First-principles data

According to r2SCAN, Sn₃Ti₂Hf₃ (space group P6₃/mcm, #193) has a K0 of 124 GPa.
At the r2SCAN level, Fe₄MoTa (space group P3̄m1, #164) shows a K0 of 198 GPa.
According to r2SCAN, Pd₃NaSi₂ (space group Imm2, #44) has a K0 of 115 GPa.
According to r²SCAN+rVV10, Ag₂CsI₃ (space group Pnma, #62) has a K0 of 14 GPa.